Calculated properties

ClGaHgS2 in Pnnm
functional: HSE06
calculated smallest valence-to-conduction band separation at the same k-point: 2.21 eV

CaLuO4Y in Pnma
functional: HSE06
calculated smallest valence-to-conduction band separation at the same k-point: 5.15 eV
calculated E_gap with SO coupling: 5.13 eV